Computed values

Cu<sub>2</sub>ZnSnSe<sub>2</sub>S<sub>2</sub> (P-42<sub>1</sub>m), superlattice with 2/2 periodicity by GGA-PBEsol => B<sub>0</sub> 72 GPa
GaSbNP (P3m1) by HSE => B<sub>0</sub> 66 GPa
Ti<sub>3</sub>TaIn<sub>2</sub> (P4/mmm) by GGA-PBEsol => B<sub>0</sub> 119 GPa
NbAsP (C2/m) by PET-OMAD-S (machine-learned potential) => B<sub>0</sub> 131 GPa
Mg<sub>3</sub>Ir<sub>2</sub>RuIn<sub>3</sub> (P-62m) by GGA-PBEsol => B<sub>0</sub> 120 GPa
K<sub>4</sub>TeSe (P4/mmm) by GGA-PBEsol => B<sub>0</sub> 16 GPa
Y<sub>3</sub>ZrO (Pm-3m) by PET-OMAD-S (machine-learned potential) => B<sub>0</sub> 76 GPa
Mg<sub>2</sub>Y<sub>6</sub>Ga<sub>3</sub>Si (I4mm) by PET-OMAD-S (machine-learned potential) => B<sub>0</sub> 57 GPa
CTAS (Ca<sub>3</sub>Al<sub>3</sub>Si<sub>2</sub>TaO<sub>14</sub>) by SevenNet-0 (machine-learned potential) => B<sub>0</sub> 100 GPa
beryllium oxide (Pm-3n) by r²SCAN => B<sub>0</sub> 177 GPa; vs measured: BeO (wurtzite, P63mc): bulk modulus 220.1 GPa
ZrWSSe<sub>3</sub> (P3m1) by GFN1-xTB (tight binding) (remark: doubtful: it relaxed to a cell whose proportions differ from the given one's by over 8%) => B<sub>0</sub> 53 GPa
Zr<sub>2</sub>CO (Pmma) by GGA-PBEsol => B<sub>0</sub> 224 GPa